[r2SCAN meta-GGA] PdRb2H6 (space group No. 225), +1% biaxial strain in the (001) plane: calculated minimum vertical band gap = 3.838 eV
[GGA-PBEsol] Pd2AuNiSn4 (space group P-3m1): volume = 20 Å³ per atom
[OFR2] Sn2CuNi2 (space group No. 156): ΔHf = -0.2 eV/atom
[PET-OMat-S (machine-learned potential)] Pb3SnHgSe5 (space group R3m) (remark: without LO-TO splitting): highest phonon wavenumber at q = 0 (without LO–TO splitting) = 145 cm⁻¹